r²SCAN+SOC run on Ti2Ta2NbRu5 in P4/mmm, #123 finished: atomic volume = 15.3 Å^3/atom
WC run on Ga4BNP4 in Cm, (010) surface, 7.2 Å film (remark: doubtful: it includes the strain energy of another functional's geometry) finished: surface energy σ = 0.77 J/m^2
SG4 run on Zr3W3Al2C4 in P-3m1, #164, vanadium at the zirconium position (6-fold site), sublattice concentration 1/12 finished: density of states within about 0.4 eV of the Fermi energy = 0.380 states/eV per atom
PET-OMat-S (machine-learned potential) run on V3Sn in P4/mmm, #123, neutral vanadium-on-tin antisite defect, in the vanadium-rich limit, using a cell of 32 atoms finished: E_form = 0.32 eV
DFT (PBEsol) run on CoPd5 in Cmmm, #65, (100) slab, 5.7 Å thick finished: E_vac − E_F = 5.07 eV
DSH run on melilite-type Sr2MnGe2OS6, chlorine at the oxygen position, sublattice concentration 1/4 (remark: not the ground state) finished: net magnetic moment of the simulation cell (spin only) = 19 Bohr magnetons, maximum atom-resolved spin moment = 4.547 Bohr magnetons
DFT (r2SCAN) run on TaCrAlC in P63mc, #186, (10-10) slab, 7.7 Å thick finished: E_vac − E_F = 4.31 eV
HISS run on Pt5Al in C2/m, #12, (100) slab, 17.2 Å thick finished: density of states within about 0.2 eV of the Fermi energy = 0.514 states/eV per atom
DFT (r2SCAN) run on CoAu2CuSn4 in P2/m, #10 finished: density of states within about 0.4 eV of the Fermi energy = 0.454 states/eV per atom
DFT (r2SCAN) run on MgMnCu2S4 in I-42m, #121, (100) slab, 13.3 Å thick finished: net magnetic moment μ = 0.47 μB per atom
SOGGA run on Co3PdNi2 in P3m1, #156, (11-20) slab, 3.8 Å thick (remark: doubtful: it includes the strain energy of another functional's geometry) finished: surface energy σ = 2.61 J/m^2
HISS run on RbSnCl3 in Amm2, (010) surface, 7.6 Å film (remark: doubtful: it includes the strain energy of another functional's geometry) finished: surface energy σ = -0.05 J/m^2
DFT (r2SCAN) run on BaCaSi in Pnma, #62, (010) slab, 5.0 Å thick finished: E_vac − E_F = 1.97 eV
MACE-MPA-0+D3(BJ) (machine-learned potential) run on InAl2N3 in Imm2, #44, neutral vacant nitrogen site (next to 2 Al), 54-atom cell, chemical potentials of the pure elements finished: E_form = 2.82 eV
DFT (PBEsol) run on YPt3P in Pm, #6, arsenic at the phosphorus position, sublattice concentration 1/6 finished: density of states within about 0.4 eV of the Fermi energy = 0.469 states/eV per atom
MS-PBEl run on ReFeP, (010) film, about 8 Å thick, with Ru for the outermost Fe finished: density of states within about 0.2 eV of the Fermi energy = 0.833 states/eV per atom
DFT (PBEsol) run on Mg2Co2Si in P4/mbm, #127 finished: E_form = -0.24 eV per atom
DFT (r2SCAN) run on LiLa2FeO6 in R-3, #148, indium at the lithium position, sublattice concentration 1/4 (remark: not the ground state; doubtful) finished: calculated largest gap near E_F = 0.660 eV
HISS run on B19 MoRh in Pmma, (001) surface, 9.6 Å film finished: E_vac − E_F = 4.79 eV
hybrid DFT (HSE06) run on K2PtSb2 in Cmcm finished: atomic volume = 33.6 Å^3/atom
DFT (PBEsol) run on ordered CdSe0.125Te0.875 in R3m, #160 finished: Voigt–Reuss–Hill shear modulus = 14.22 GPa, Young's modulus (Voigt–Reuss–Hill average) = 38.36 GPa, C11 = 65.15 GPa, C12 = 32.61 GPa
HSEsol run on LaCN2F, (110) film, about 13 Å thick (on the ordered crystal's own axes), with H for the outermost F finished: calculated minimum vertical band gap = 3.970 eV
hybrid DFT (HSE06) run on TlMnAsI6 in P312, #149 finished: calculated largest gap near E_F = 2.300 eV, calculated ε(lowest unoccupied) − ε(highest occupied) = 2.300 eV, maximum atom-resolved spin moment = 4.503 Bohr magnetons
r²SCAN+D4 run on RbAgO2 in Pmmm, N substituting for O, 1 in 16 finished: ΔE_sub = 3.61 eV